First-principles data

According to DFT (r2SCAN), Ni2VAl (Fm-3m) has an elastic constant (C11) of 233 GPa, an elastic constant (C12) of 185 GPa and an elastic constant (C44) of 123 GPa.
According to DFT (r2SCAN), FeRh6Zn (P4/mmm) has a largest spin moment within a sphere of 3.34 μB.